[r²SCAN] TiNbB2 (#38): theoretical density = 6.13 g/cm³, formation energy with respect to competing phases = -1 meV atom⁻¹, E_coh = 6.75 eV per atom, Fermi-level density of states = 0.40 per eV per atom
[r2SCAN0] Rb16Hg7ZnF32 (#47): theoretical density = 5.17 g/cm³, formation energy with respect to competing phases = 7 meV atom⁻¹
[r²SCAN] Pd72AuSi23 (#1): theoretical density = 10.08 g/cm³, formation energy with respect to competing phases = 9 meV atom⁻¹, E_coh = 4.81 eV per atom, Fermi-level density of states = 0.25 per eV per atom
[r²SCAN] BaLa2MnO5 (#127): theoretical density = 6.62 g/cm³, E_coh = 6.17 eV per atom